Simulation summary

Q: What does ωB97M-V/SMD//B3LYP-D4 with 12 explicit outer waters plus a DLPNO-CCSD(T) correction found without them give for the dissociation of aqueous [NbF₄(OH)(H₂O)] into H⁺ and [NbOF₄(H₂O)]⁻ (remark: the same calculation in ωB97M-V/SMD missed its lab check; the method's mean absolute error on like measurements is 1.9 log units; a species often fell apart among outer waters)?
A: The −log Ka at 25 °C is -8.2.

Task: estimate the r2SCAN-D4/SMD//B3LYP-D4 with 12 explicit outer waters result for the aqueous protolysis reaction [Cr(C₃H₄N₂)(H₂O)₅]³⁺ ⇄ [Cr(C₃H₄N₂)(OH)(H₂O)₄]²⁺ + H⁺ (ligand, in any protonation state: imidazole) (remark: the same calculation in ωB97M-V/SMD missed its lab check; the method's mean absolute error on like measurements is 2.6 log units).
Answer: −log Ka at 25 °C 2.6

Task: estimate the ωB97M-V/SMD//B3LYP-D4 with 12 explicit outer waters result for the aqueous equilibrium [Fe(H3SiO4)(H2O)5]²⁺ ⇌ [Fe(H3SiO4)(OH)(H2O)4]⁺ + H⁺ (ligand, in any protonation state: silicate) (remark: this method missed its lab check; the method's mean absolute error on like measurements is 1.6 log units).
Answer: −log Ka at 25 °C 5.1 and standard Gibbs free energy change for the reaction at 25 °C 29.2 kJ/mol

Task: estimate the DLPNO-CCSD(T)/CBS//B3LYP-D4 plus ωB97M-V/SMD solvation with no outer waters and a literature proton hydration energy result for the aqueous acid–base equilibrium [MoO₂(O₂)(H₂O)₂] ⇌ [MoO₂(O₂)(OH)]⁻ + H⁺ + H₂O (ligand, in any protonation state: peroxide) (remark: the same calculation in ωB97M-V/SMD missed its lab check; the method's mean absolute error on like measurements is 4.4 log units).
Answer: −log Ka at 25 °C -3.2

Q: What does r2SCAN-D4/SMD//B3LYP-D4 with 12 explicit outer waters give for the acid dissociation [PO₂(OH)₂]⁻ ⇌ [PO₃(OH)]²⁻ + H⁺ in aqueous solution (remark: the same calculation in ωB97M-V/SMD missed its lab check; the method's mean absolute error on like measurements is 2.6 log units)?
A: The −log Ka at 25 °C is 4.9.

Q: What does ωB97M-V/SMD//B3LYP-D4 with 12 explicit outer waters plus a DLPNO-CCSD(T) correction found without them give for the reaction [Ru(NH₃)₃(H₂O)₃]²⁺ ⇌ [Ru(NH₃)₃(OH)(H₂O)₂]⁺ + H⁺ in aqueous solution (remark: the same calculation in ωB97M-V/SMD missed its lab check; the method's mean absolute error on like measurements is 1.9 log units)?
A: The −log Ka at 25 °C is 9.6.

Q: What does PBE0-D3(BJ)/SMD//B3LYP-D4 with 12 explicit outer waters give for the acid dissociation [Zn(C₂H₅O₇P₂)(H₂O)₄]⁻ ⇌ [Zn(C₂H₄O₇P₂)(H₂O)₄]²⁻ + H⁺ in aqueous solution (ligand, in any protonation state: 1-hydroxyethane-1,1-diphosphonate) (remark: the same calculation in ωB97M-V/SMD missed its lab check; the method's mean absolute error on like measurements is 2.2 log units)?
A: The −log Ka at 25 °C is 6.8.

Q: What does ωB97M-V/C-PCM//B3LYP-D4 with no outer waters and a literature proton hydration energy give for the reaction [Fe(C₃H₄N₂)(H₂O)₅]²⁺ ⇌ [Fe(C₃H₄N₂)(OH)(H₂O)₄]⁺ + H⁺ in aqueous solution (ligand, in any protonation state: pyrazole) (remark: the same calculation in ωB97M-V/SMD missed its lab check)?
A: The −log Ka at 25 °C is 4.2.

Task: estimate the r2SCAN-D4/SMD//B3LYP-D4 with no outer waters and a literature proton hydration energy result for the acid dissociation C₃H₅O₃⁻ ⇌ C₃H₄O₃²⁻ + H⁺ in aqueous solution (ligand, in any protonation state: L-lactate) (remark: the same calculation in ωB97M-V/SMD missed its lab check; the method's mean absolute error on like measurements is 3.4 log units).
Answer: −log Ka at 25 °C 27.8

Q: What does r2SCAN-D4/SMD//B3LYP-D4 with no outer waters and a literature proton hydration energy give for the reaction [MnF(H₂O)₅]⁺(aq) ⇌ [MnF(OH)(H₂O)₄](aq) + H⁺(aq) (remark: the same calculation in ωB97M-V/SMD missed its lab check; the method's mean absolute error on like measurements is 4.0 log units)?
A: The −log Ka at 25 °C is 13.0.

Q: What does ωB97M-V/SMD//B3LYP-D4 with 12 explicit outer waters give for the aqueous equilibrium [SiF(OH)4]⁻ ⇌ [SiO2F(OH)]²⁻ + H2O + H⁺ (remark: this method missed its lab check; the method's mean absolute error on like measurements is 1.6 log units)?
A: The −log Ka at 25 °C is 11.0 and the standard Gibbs free energy change for the reaction at 25 °C is 63.0 kJ/mol.

Q: What does PBE0-D3(BJ)/SMD//B3LYP-D4 with no outer waters and a literature proton hydration energy give for the acid dissociation [TaF₂(OH)₄]⁻ ⇌ [TaOF₂(OH)₃]²⁻ + H⁺ in aqueous solution (remark: the same calculation in ωB97M-V/SMD missed its lab check; the method's mean absolute error on like measurements is 4.1 log units)?
A: The −log Ka at 25 °C is 12.5.

Q: What does ωB97M-V/SMD//B3LYP-D4 with 12 explicit outer waters give for the reaction [Al(OH)₂(H₂O)₃]⁺(aq) ⇌ [Al(OH)₃(H₂O)₂](aq) + H⁺(aq) (remark: this method missed its lab check; the method's mean absolute error on like measurements is 1.6 log units)?
A: The −log Ka at 25 °C is 5.5 and the standard Gibbs free energy change for the reaction at 25 °C is 31.4 kJ/mol.

Q: What does ωB97M-V/SMD//B3LYP-D4 with 12 explicit outer waters plus a DLPNO-CCSD(T) correction found without them give for the dissociation of aqueous [MoO₂(C₂H₄NO₂)(OH)(H₂O)] into H⁺ and [MoO₃(C₂H₄NO₂)(H₂O)]⁻ (ligand, in any protonation state: glycinate) (remark: the same calculation in ωB97M-V/SMD missed its lab check; the method's mean absolute error on like measurements is 1.9 log units)?
A: The −log Ka at 25 °C is 0.3.

Task: estimate the PBE0-D3(BJ)/SMD//B3LYP-D4 with 12 explicit outer waters result for the aqueous equilibrium C7H4NO4⁻ ⇌ C7H3NO4²⁻ + H⁺ (ligand, in any protonation state: dipicolinate) (remark: the method's mean absolute error on like measurements is 1.6 log units; a structure keeps a stray imaginary mode).
Answer: −log Ka at 25 °C 5.0

Task: estimate the LC-ωPBE-D3(BJ)/SMD//B3LYP-D4 with no outer waters and a literature proton hydration energy result for the dissociation of aqueous [MnO₂(OH)₂] into H⁺ and [MnO₃(OH)]⁻ (remark: the same calculation in ωB97M-V/SMD missed its lab check; the method's mean absolute error on like measurements is 4.1 log units).
Answer: −log Ka at 25 °C 0.3

Q: What does ωB97M-V/SMD//B3LYP-D4 with 12 explicit outer waters give for the aqueous equilibrium [Ga(C6H5N3)(H2O)5]³⁺ ⇌ [Ga(C6H5N3)(OH)(H2O)4]²⁺ + H⁺ (ligand, in any protonation state: benzotriazole) (remark: this method missed its lab check; the method's mean absolute error on like measurements is 1.6 log units)?
A: The −log Ka at 25 °C is 0.8 and the standard Gibbs free energy change for the reaction at 25 °C is 4.3 kJ/mol.

Task: estimate the r2SCAN-D4/SMD//B3LYP-D4 with no outer waters and a literature proton hydration energy result for the aqueous equilibrium [Sn(C3H4N2)(H2O)3]²⁺ ⇌ [Sn(C3H4N2)(OH)(H2O)2]⁺ + H⁺ (ligand, in any protonation state: pyrazole) (remark: the same calculation in ωB97M-V/SMD missed its lab check; the method's mean absolute error on like measurements is 4.0 log units).
Answer: −log Ka at 25 °C -1.2

Task: estimate the ωB97M-V/SMD//B3LYP-D4 with no outer waters and a literature proton hydration energy result for the dissociation equilibrium [Bi(H₂PO₄)(H₂O)₇]²⁺ ⇄ H⁺ + [Bi(H₂PO₄)(OH)(H₂O)₄]⁺ + 2 H₂O in aqueous medium (ligand, in any protonation state: phosphate) (remark: this method missed its lab check; the method's mean absolute error on like measurements is 4.1 log units).
Answer: −log Ka at 25 °C -4.4 and standard Gibbs free energy change for the reaction at 25 °C -24.9 kJ/mol

Task: estimate the DLPNO-CCSD(T)/CBS//B3LYP-D4 plus ωB97M-V/SMD solvation with no outer waters and a literature proton hydration energy result for the aqueous equilibrium [MoO2F2(OH)]⁻ + H2O ⇌ [MoO3F2(H2O)]²⁻ + H⁺ (remark: the same calculation in ωB97M-V/SMD missed its lab check; the method's mean absolute error on like measurements is 4.4 log units).
Answer: −log Ka at 25 °C 12.8

Task: estimate the ωB97M-V/SMD//B3LYP-D4 with 12 explicit outer waters plus a DLPNO-CCSD(T) correction found without them result for the acid dissociation C₇H₅O₃⁻ ⇌ C₇H₄O₃²⁻ + H⁺ in aqueous solution (ligand, in any protonation state: salicylate) (remark: the method's mean absolute error on like measurements is 1.0 log units).
Answer: −log Ka at 25 °C 12.1

Q: What does ωB97M-V/SMD//B3LYP-D4 with 12 explicit outer waters give for the aqueous equilibrium [Zr(OH)4(H2O)2] ⇌ [Zr(OH)5(H2O)]⁻ + H⁺ (remark: this method missed its lab check; the method's mean absolute error on like measurements is 1.6 log units)?
A: The −log Ka at 25 °C is 7.3 and the standard Gibbs free energy change for the reaction at 25 °C is 41.8 kJ/mol.

Task: estimate the r2SCAN-D4/SMD//B3LYP-D4 with no outer waters and a literature proton hydration energy result for the dissociation of aqueous [TiOCl₂(H₂O)₃] into H⁺ and [TiOCl₂(OH)(H₂O)₂]⁻ (remark: the same calculation in ωB97M-V/SMD missed its lab check; the method's mean absolute error on like measurements is 4.0 log units; a structure keeps a stray imaginary mode).
Answer: −log Ka at 25 °C 2.0

Q: What does r2SCAN-D4/SMD//B3LYP-D4 with 12 explicit outer waters give for the reaction [Ga(H₂PO₄)(H₂O)₅]²⁺ ⇌ [Ga(H₂PO₄)(OH)(H₂O)₄]⁺ + H⁺ in aqueous solution (ligand, in any protonation state: phosphate) (remark: the same calculation in ωB97M-V/SMD missed its lab check; the method's mean absolute error on like measurements is 2.6 log units)?
A: The −log Ka at 25 °C is 4.7.

Q: What does r2SCAN-D4/SMD//B3LYP-D4 with no outer waters and a literature proton hydration energy give for the aqueous equilibrium [NbOCl2(OH)(H2O)2] ⇌ [NbOCl2(OH)2(H2O)]⁻ + H⁺ (remark: the same calculation in ωB97M-V/SMD missed its lab check; the method's mean absolute error on like measurements is 4.0 log units)?
A: The −log Ka at 25 °C is 1.0.

Q: What does ωB97M-V/SMD//B3LYP-D4 with no outer waters and a literature proton hydration energy give for the aqueous equilibrium [MnCl3(H2O)2]⁻ ⇌ [MnCl3(OH)]²⁻ + H2O + H⁺ (remark: this method missed its lab check; the method's mean absolute error on like measurements is 4.1 log units)?
A: The −log Ka at 25 °C is 10.4 and the standard Gibbs free energy change for the reaction at 25 °C is 59.4 kJ/mol.

Task: estimate the r2SCAN-D4/SMD//B3LYP-D4 with no outer waters and a literature proton hydration energy result for the reaction [Ir(OH)₂(H₂O)₄]⁺(aq) ⇌ [Ir(OH)₃(H₂O)₃](aq) + H⁺(aq) (remark: the same calculation in ωB97M-V/SMD missed its lab check; the method's mean absolute error on like measurements is 4.0 log units).
Answer: −log Ka at 25 °C 5.2

Q: What does PBE0-D3(BJ)/SMD//B3LYP-D4 with 12 explicit outer waters give for the dissociation of aqueous [PdCl₂(H₂O)₂] into H⁺ and [PdCl₂(OH)(H₂O)]⁻ (remark: the same calculation in ωB97M-V/SMD missed its lab check; the method's mean absolute error on like measurements is 2.2 log units)?
A: The −log Ka at 25 °C is 4.7.

Q: What does LC-ωPBE-D3(BJ)/SMD//B3LYP-D4 with no outer waters and a literature proton hydration energy give for the acid dissociation [NbOF₂(OH)₂(H₂O)]⁻ ⇌ [NbOF₂(OH)₃]²⁻ + H⁺ in aqueous solution (remark: the same calculation in ωB97M-V/SMD missed its lab check; the method's mean absolute error on like measurements is 4.1 log units)?
A: The −log Ka at 25 °C is 13.8.

Task: estimate the ωB97M-V/SMD//B3LYP-D4 with no outer waters and a literature proton hydration energy result for the dissociation of C₂H₅NO₂ into H⁺ and C₂H₄NO₂⁻ in aqueous solution (ligand, in any protonation state: glycinate) (remark: this method missed its lab check; the method's mean absolute error on like measurements is 3.0 log units).
Answer: −log Ka at 25 °C 9.1 and standard Gibbs free energy change for the reaction at 25 °C 51.9 kJ/mol

Task: estimate the DLPNO-CCSD(T)/CBS//B3LYP-D4 plus ωB97M-V/SMD solvation with no outer waters and a literature proton hydration energy result for the reaction [Ag(H₂O)₅]⁺ ⇌ [Ag(OH)(H₂O)] + 3 H₂O + H⁺ in aqueous solution (remark: the same calculation in ωB97M-V/SMD missed its lab check; the method's mean absolute error on like measurements is 4.4 log units; a structure keeps a stray imaginary mode).
Answer: −log Ka at 25 °C 7.4

Q: What does ωB97M-V/SMD//B3LYP-D4 with no outer waters and a literature proton hydration energy give for the acid dissociation C₆H₈NO₆⁻ ⇌ C₆H₇NO₆²⁻ + H⁺ in aqueous solution (ligand, in any protonation state: nitrilotriacetate) (remark: this method missed its lab check; the method's mean absolute error on like measurements is 3.0 log units)?
A: The −log Ka at 25 °C is 2.7 and the standard Gibbs free energy change for the reaction at 25 °C is 15.6 kJ/mol.